Computed values

## PdGeBi (space group C2/m), (100) surface, 8.8 Å film
PBEsol results
surface energy per unit area: 0.61 J m-2

## Bi2CsF7 (space group Cmmm), (100) face, d_slab = 14.5 Å
HISS results
remark: doubtful: it includes the strain energy of another functional's geometry
surface energy per unit area: 0.24 J m-2

## MnYGe (space group P4/nmm), (100) face, d_slab = 11.8 Å
PBEsol results
surface energy per unit area: 1.66 J m-2

## HgCd2 (space group I4/mmm), (001) surface, 13.0 Å film
LDA results
remark: doubtful: it includes the strain energy of another functional's geometry
surface energy per unit area: 1.04 J m-2

## LaCN2F (space group P2_1/m), (110) face, d_slab = 12.6 Å
rev-vdW-DF2 results
remark: doubtful: it includes the strain energy of another functional's geometry
surface energy per unit area: 0.70 J m-2

## WNb2TaC4 (space group R3m), (11-20) face, d_slab = 4.7 Å
r²SCAN+SOC results
remark: doubtful: it includes the strain energy of another functional's geometry
surface energy per unit area: 3.15 J m-2

## Zn2Ni6N (space group Fm-3m), (111) face, d_slab = 4.2 Å
HSE06 results
remark: doubtful: it includes the strain energy of another functional's geometry
surface energy per unit area: 1.95 J m-2

## In3Ca2 (space group Fdd2), (100) face, d_slab = 8.1 Å
MS-PBEl results
remark: doubtful: it includes the strain energy of another functional's geometry
surface energy per unit area: 0.67 J m-2

## Ag2Pt3 (space group I4/mmm), (110) face, d_slab = 5.9 Å
MACE-MPA-0 (machine-learned potential) results
surface energy per unit area: 1.45 J m-2

## Pd4W (space group I4/m), (001) face, d_slab = 9.6 Å
WC results
remark: doubtful: it includes the strain energy of another functional's geometry
surface energy per unit area: 2.54 J m-2

## Sc6SbSe5 (space group C2/m), (010) face, d_slab = 17.4 Å
HSE12s results
remark: doubtful: it includes the strain energy of another functional's geometry
surface energy per unit area: 0.81 J m-2

## InRuZr (space group Cmcm), (010) face, d_slab = 11.8 Å
r2SCAN results
surface energy per unit area: 0.91 J m-2